Simulation summary

orthorhombic Mg4La2AuAg (No. 38), ordered, space group Amm2, 67% unlike pairs by HSE → calculated band gap 0.0 eV
tetragonal AgPbSeBr (No. 129) by optB88-vdW → calculated band gap 0.0 eV